Q: What does r²SCAN give for the (010) surface of La2TiIrO6 (P21/c)?
A: The surface energy σ is 0.7 J m-2.

Task: estimate the r²SCAN result for O6ScTi2V (R-3).
Answer: volume per atom 11 Å^3/atom

Q: What does GGA-PBEsol give for CuEr4Na3O32Pd24 (Imm2) (remark: 4f levels left out)?
A: The calculated bandgap is 0.0 eV.

Q: What does r2SCAN+rVV10 give for HgSSeZn (R3m)?
A: The E_f is -0.5 eV per atom.

Task: estimate the optB86b-vdW result for BaBrFPbSe (P4/nmm).
Answer: volumetric mass density 6.31 g cm⁻³ and E_compound − E_competing phases 50 meV per atom

Experimentally, O5V2 (Pmmn) has a density of 3.335 g/cm³ and a cohesive energy of 5.56 eV per atom.
Task: estimate the r²SCAN result for O5V2 (P-4m2).
Answer: volumetric mass density 3.43 g cm⁻³, E_compound − E_competing phases 14 meV per atom and E_coh 5.83 eV per atom

Q: What does r²SCAN give for AlHf2LiN4(121) (Pc)?
A: The surface energy σ is 1.6 J m-2.

Q: What does r²SCAN give for Cu3O12Ta4 (R32) (remark: the magnetic order is undecided)?
A: The net magnetization is 0.1 μB/atom.